First-principles data

monoclinic Cs₂SrP₂O₇ (C2/c, No. 15)
functional: r2SCAN + SOC
bandgap (r2SCAN, SOC included): 5.73 eV

orthorhombic CsKMgH₄ (Cmcm, No. 63)
functional: r2SCAN + SOC
bandgap (r2SCAN, SOC included): 3.44 eV